DFT results

| formula | case | method | work function [eV] |
|---|---|---|---|
| Mn2SSe2 | two-dimensional crystal, double layer, interlayer rotation 180°, Se at the S top site | SOGGA | 5.29 |